First-principles data

* TaVWSi6 (010) surface (Fmm2), 4.0 Å film: r2SCAN+D3(BJ)-ATM density of states within about 0.2 eV of the Fermi level 0.942 states/eV per atom
* ScHfCoZn (110) surface (P4mm), 4.5 Å film: r²SCAN density of states within about 0.2 eV of the Fermi level 0.606 states/eV per atom, largest spin moment on one atom 1.158 μB
* ZrNbTe4 (C2/m), two-dimensional (2D) nanosheet, 1 layer: HSE06+D3(BJ) density of states within about 0.2 eV of the Fermi level 0.422 states/eV per atom
* VFeSb (P63/mmc): r2SCAN+rVV10 density of states within about 0.2 eV of the Fermi level 1.206 states/eV per atom, spin polarisation near the Fermi level 11.02 %, largest spin moment on one atom 2.148 μB
* Fe4Pt4Ni (100) surface (I4/mmm), 4.0 Å film: HSE density of states within about 0.2 eV of the Fermi level 0.335 states/eV per atom, largest spin moment on one atom 3.424 μB
* Mg3Hf2TiN6, (100) film, about 13 Å thick (on the ordered crystal's own axes), with Mn for the outermost Mg: HSE density of states within about 0.2 eV of the Fermi level 0.048 states/eV per atom, spin polarisation near the Fermi level 31.30 %, largest spin moment on one atom 4.137 μB
* YAuIn (10-10) surface (P-62m), 13.2 Å film: r²SCAN density of states within about 0.2 eV of the Fermi level 0.610 states/eV per atom
* Hf2Co4Ga3 (010) surface (C2/m), 4.3 Å film: HSE density of states within about 0.2 eV of the Fermi level 0.213 states/eV per atom, spin polarisation near the Fermi level 75.81 %, largest spin moment on one atom 1.596 μB
* PtZn3 (Pmmn): optB86b-vdW density of states within about 0.2 eV of the Fermi level 0.285 states/eV per atom
* Ag7Al (100) surface (I4/mmm), 8.1 Å film: r²SCAN density of states within about 0.2 eV of the Fermi level 0.340 states/eV per atom
* Pd3CuGa2 (110) surface (P4/mmm), 6.6 Å film: r2SCAN+SOC (remark: doubtful) density of states within about 0.2 eV of the Fermi level 0.234 states/eV per atom
* Nb5Bi (Cmmm): HSE density of states within about 0.2 eV of the Fermi level 0.563 states/eV per atom